Simulation summary

* thenardite (Na2SO4) in Fddd, (010) surface, 12.2 Å film: DFT-PBEsol E_vac − E_CBM 2.0 eV
* In2AlGaSe4, sheet: DFT-PBE (remark: doubtful) E_vac − E_CBM 4.3 eV